InB4PSb4 [I-4] by r2SCAN -> directionally averaged hole effective mass (harmonic mean) 0.220 mₑ
MnFeS₂ [P4̄m2, tetragonal], -1% biaxial strain in the (001) plane by rev-vdW-DF2 (remark: not the ground state; doubtful) -> theoretical band gap E_g 0.00 eV
Sn₆H₁₆O₄P₂ [P1̄, triclinic], +0.75% biaxial strain in the (100) plane by HSE06+D3 -> V/N 16.5 Å^3/atom
wurtzite-derived Mg₂PN₃, +2.4% biaxial strain in the (100) plane, other dimensions held by PBEsol -> directionally averaged hole effective mass (harmonic mean) 1.189 mₑ, strain energy 12.87 meV atom⁻¹, mean in-plane normal stress in the tension-positive convention 7.826 GPa
BaPd2AsSb [I4/mmm], +6.75% shear strain between [001] and [110] by LAK -> density of electronic states g(E) within roughly 0.2 eV on either side of the Fermi level 0.382 states/eV per atom
Zr3Pb3C4Ge2 [Pmm2] by HSE06 -> density of electronic states g(E) within roughly 0.4 eV on either side of the Fermi level 0.308 states/eV per atom
SbTeSe₃ [P2₁/m, monoclinic], at 6 GPa by MS2 -> density of electronic states g(E) within roughly 0.2 eV on either side of the Fermi level 0.184 states/eV per atom
CuSiS₂Se [C2/m, monoclinic] by r2SCAN+rVV10 -> E_form -0.49 eV atom⁻¹
SnGeO₄ [Cmmm, orthorhombic] by PBEsol -> bulk modulus B 211 GPa
K₆ZnCdH₁₀ [I4̄2m, tetragonal] by PBEsol -> CBM effective mass 0.59 mₑ
Lu4PAsSb2 [P2/m] by PBEsol -> V/N 23.9 Å^3/atom
dolomite CaMgC₂O₆, +0.8% uniaxial strain along [11-20] by HSE06 (remark: doubtful) -> directionally averaged hole effective mass (harmonic mean) 3.800 mₑ
V₆AgSe₈ [R3̄, rhombohedral] by SevenNet-l3i5 (machine-learned potential) -> V/N 19.8 Å^3/atom
Ge₂SeS₃ [Pmc2₁, orthorhombic] by PBEsol (remark: doubtful) -> RI at 589 nm 4.652
K₂TlPO₄ [Imm2, orthorhombic] by r2SCAN -> median optical excitation energy 9.750 eV
Mg₂Cd₂SSe₃ [P3m1, trigonal] by MS1 -> directionally averaged hole effective mass (harmonic mean) 0.467 mₑ
Y₂Sc₂O [P4/mmm, tetragonal] by MACE-MPA-0 (machine-learned potential) -> E_form -1.18 eV atom⁻¹
PdGaCl₆ [P1̄, triclinic] by PET-MAD-S 1.6 (machine-learned potential) (remark: without LO-TO splitting) -> maximum zone-center phonon frequency (no LO-TO splitting) 318 1/cm
Ta₈Co [I4/mmm, tetragonal], -1% biaxial strain in the (001) plane by r2SCAN -> length of lattice vector a 9.536 Å, unit-cell edge length c 3.356 Å, ρ_calc 16.40 g/cm^3, mean distance to the closest neighbouring atom 2.768 Å, shortest center-to-vertex distance in the Co coordination polyhedron 2.750 Å, first-shell Co bond distance (max.) 2.750 Å
Sr4N2FBr [R-3m] by r2SCAN (remark: doubtful) -> directionally averaged hole effective mass (harmonic mean) 2.956 mₑ
V₈Ga₄BC₃ [R3m, rhombohedral], +1.6% biaxial strain in the (0001) plane, other dimensions held by v2-sregTM -> density of electronic states g(E) within roughly 0.4 eV on either side of the Fermi level 0.562 states/eV per atom
SrPdPt₂O₆ [Cmmm, orthorhombic] by r2SCAN -> E_form -1.21 eV atom⁻¹
Ni₃AgSn₂Sb [Cm, monoclinic], at 4 GPa by WC -> density of electronic states g(E) within roughly 0.2 eV on either side of the Fermi level 0.461 states/eV per atom
Zn₂Fe₃Ge [R3̄m, rhombohedral], spins 120° order by LDA -> magnetization M 0.00 μ_B/atom